{"compound": "YPt2CuSi2", "space_group": "P-3m1", "method": "DFT (r2SCAN)", "unscreened plasma energy of free electrons [eV]": 6.06, "least unscreened plasma energy over polarisations [eV]": 3.20, "lowest plasmon [eV]": 18.01, "plasmonic quality −ε1/ε2 at 633 nm": 0.35, "sunlight absorbed by an opaque piece [%]": 38, "daylight through a 10 nm film [%]": 41}